Calculated properties

Compound & Case & Theory & Remark & Result \\
\hline
CO2 adsorbed on Rh(100) & - & RPBE//rev-vdW-DF2 & the same calculation in rev-vdW-DF2 missed its lab check & E$_{ad}$ (negative = bound) 0.47 eV; ΔE$_{form}$ with H$_2$O, CH$_4$ and H$_2$ gases as the energy reference 2.49 eV \\
adsorbed SiH$_3$CH$_3$ on the mixed Ru/Si-terminated (110) surface of CsCl-type RuSi with a precoverage of 14.4 Si atoms per nm² & supercell area of 0.97 nm² & rev-vdW-DF2 & this method missed its lab check on clean surfaces & E$_{ad}$ (negative = bound) -0.30 eV \\
Si$_2$H$_6$ adsorbed on the Si-terminated TaSi$_2$(10$\bar{1}$2) surface pre-covered by 9.2 Cl nm⁻² & supercell area of 1.53 nm² & r2SCAN+rVV10//rev-vdW-DF2 & the same calculation in rev-vdW-DF2 missed its lab check on clean surfaces; the surface itself rearranges; the layer rearranges into a lower form than its reference; it may split as it lands; may include a further rebuilding of the surface; the layer is metastable & E$_{ad}$ (negative = bound) -0.28 eV \\
CH$_3$ adsorbed on the (111) face of Al$_3$Sc terminated by both aluminum and scandium and already bearing 10.3 scandium adatoms per square nanometer & supercell area of 1.16 nm² & r2SCAN+rVV10//rev-vdW-DF2 & the same calculation in rev-vdW-DF2 missed its lab check on clean surfaces; may include the slab's own magnetism & E$_{ad}$ (negative = bound) -2.77 eV; adsorption energy difference from the bare surface (positive if weaker) -0.71 eV \\
SiH(CH3)3 adsorbed on Ir(111) precovered with 3.1 acac per nm² & 1.61 nm² cell, acac: acetylacetonate & r2SCAN+rVV10//rev-vdW-DF2 & the same calculation in rev-vdW-DF2 missed its lab check on clean surfaces; the layer has a lower arrangement that the search missed; the search may have missed a lower arrangement of the layer & E$_{ad}$ (negative = bound) -0.40 eV \\
Si2H6 adsorbed on Si-terminated tetragonal WSi2(112) precovered with 14.5 F per nm² & 1.24 nm² cell & optB88-vdW//rev-vdW-DF2 & the same calculation in rev-vdW-DF2 missed its lab check on clean surfaces; the surface itself rearranges; the layer rearranges into a lower form than its reference; the layer has a lower arrangement that the search missed; may include a further rebuilding of the surface & E$_{ad}$ (negative = bound) -0.44 eV; adsorption energy difference from the bare surface (positive if weaker) 0.03 eV \\
Co(CO)$_4$ adsorbed on the Si-terminated (111) face of CoSi$_2$ after preadsorption of 2.7 N(CH$_3$)$_2$ species per nm² & supercell area of 1.12 nm² & RPBE//rev-vdW-DF2 & the same calculation in rev-vdW-DF2 missed its lab check on clean surfaces & E$_{ad}$ (negative = bound) 0.00 eV; adsorption energy difference from the bare surface (positive if weaker) 0.58 eV \\
GaEt3 adsorbed on bare AlN(10-10) & intact molecule, surface coverage 1.08 nm^-2 & HSE06-D3//r2SCAN+rVV10 & not checked against measurements; at best metastable, as a reacted form is lower in r2SCAN+rVV10 & energy of adsorption, negative when adsorption is favorable -3.14 eV \\
Al(dmap)I2 adsorbed on Al/Cu-terminated θ-CuAl2(101) & dmap: 1-dimethylamino-2-propoxide & r2SCAN+rVV10//rev-vdW-DF2 & the same calculation in rev-vdW-DF2 missed its lab check; some starts fell apart, so it may be short-lived & E$_{ad}$ (negative = bound) -1.70 eV; formation energy relative to Al(s), CH$_4$(g), H$_2$O(g), NH$_3$(g), HI(g) and H$_2$(g) -0.58 eV \\
pyridine adsorbed on GaAs(100)-(2×2), ending in As-S pairs & coverage 0.78 per nm², intact & ωB97M-V//r2SCAN+rVV10 & not checked against measurements & energy of adsorption, negative when adsorption is favorable -0.89 eV \\
H$_2$O/Ru(0001) precovered with dmbd at a density of 1.3 nm⁻² & 1.59 nm² cell, dmbd: 2,3-dimethylbutadiene & optB88-vdW//rev-vdW-DF2 & the same calculation in rev-vdW-DF2 missed its lab check on clean surfaces & E$_{ad}$ (negative = bound) -0.58 eV \\
O3 adsorbed on α-cristobalite SiO2(101) with 4.9 Cl per nm² & coverage 0.61 per nm², intact & ωB97M-V//r2SCAN+rVV10 & not checked against measurements; at best metastable, as a reacted form is lower in r2SCAN+rVV10 & energy of adsorption, negative when adsorption is favorable -0.25 eV \\
Si(OEt)4 adsorbed on fluorinated anatase TiO2(101), with 5.2 terminal F and 5.2 bridging F per nm² & intact molecule, surface coverage 0.86 nm^-2 & RPBE-D3//r2SCAN+rVV10 & not checked against measurements; the gap nearly closes, so it's sensitive to the cell and method & energy of adsorption, negative when adsorption is favorable -0.62 eV \\
Si(OEt)4 adsorbed on fluorinated bixbyite Y2O3(111), with 3.1 bridging F per nm² & intact molecule, surface coverage 0.52 nm^-2 & ωB97M-V//r2SCAN+rVV10 & not checked against measurements & energy of adsorption, negative when adsorption is favorable -2.73 eV \\
IrF6 adsorbed on Si-terminated IrSi(011) (axes b < a < c) precovered with 7.6 Si per nm² & 1.57 nm² cell & optB88-vdW//rev-vdW-DF2 & the same calculation in rev-vdW-DF2 missed its lab check on clean surfaces; the surface itself rearranges; an adsorbed state may be short-lived; it may split as it lands & E$_{ad}$ (negative = bound) -6.20 eV \\
CH3 adsorbed on Al/Co-terminated CoAl(110) precovered with 6.6 CH3 per nm² & 0.91 nm² cell & rev-vdW-DF2 & this method missed its lab check on clean surfaces & E$_{ad}$ (negative = bound) -1.49 eV; adsorption energy difference from the bare surface (positive if weaker) 0.81 eV \\
H$_2$O adsorbed on the Mo(110) surface precovered with 5.3 × 10^14 Cl atoms/cm² & supercell area of 1.12 nm² & RPBE//rev-vdW-DF2 & the same calculation in rev-vdW-DF2 missed its lab check on clean surfaces & E$_{ad}$ (negative = bound) -0.09 eV; adsorption energy difference from the bare surface (positive if weaker) 0.20 eV \\
CO at the mono-Cl-terminated Ge(111) surface, one Cl per topmost Ge & intact molecule, surface coverage 0.80 nm^-2 & HSE06-D3//r2SCAN+rVV10 & not checked against measurements & energy of adsorption, negative when adsorption is favorable -0.10 eV \\
SiMe3(NMe2) adsorbed on GaN(10-10), with one F on each top Ga and one H on each top N & coverage 1.01 per nm², intact & RPBE-D3//r2SCAN+rVV10 & not checked against measurements & energy of adsorption, negative when adsorption is favorable -0.66 eV \\
MoO$_2$Br$_2$ adsorbed on the Si-terminated Mo$_3$Si(110) surface precovered with 8.9 Si atoms/nm² & supercell area of 1.35 nm² & rev-vdW-DF2 & this method missed its lab check on clean surfaces & E$_{ad}$ (negative = bound) -2.68 eV \\
Si$_2$H$_6$ + clean bixbyite In$_2$O$_3$(111) system & intact molecule, surface coverage 0.56 nm^-2 & RPBE-D3//r2SCAN+rVV10 & not checked against measurements; at best metastable, as a reacted form is lower in r2SCAN+rVV10 & energy of adsorption, negative when adsorption is favorable -0.49 eV \\
HCOOH/m-HfO$_2$(001) (clean surface) & intact molecule, surface coverage 0.95 nm^-2 & HSE06-D3//r2SCAN+rVV10 & the surface is metastable, as it has a lower form; at best metastable, as a reacted form is lower in r2SCAN+rVV10; a bond of the surface opens & energy of adsorption, negative when adsorption is favorable -2.88 eV \\
AlH3(N(CH3)3) adsorbed on Al/Ir-terminated IrAl(110) precovered with 15.6 Ir per nm² & supercell area of 1.02 nm² & r2SCAN+rVV10//rev-vdW-DF2 & the same calculation in rev-vdW-DF2 missed its lab check on clean surfaces; a bond is so stretched that an adsorbate may be little more than its pieces; an adsorbed state may be short-lived; it may split as it lands & E$_{ad}$ (negative = bound) -4.73 eV \\
dicobalt hexacarbonyl tert-butylacetylene adsorbed on clean Al(111) & intact molecule, surface coverage 0.91 nm^-2 & rev-vdW-DF2 & the same calculation in r2SCAN+rVV10 missed its lab check; at best metastable, as a reacted form is lower in r2SCAN+rVV10 & energy of adsorption, negative when adsorption is favorable -0.78 eV \\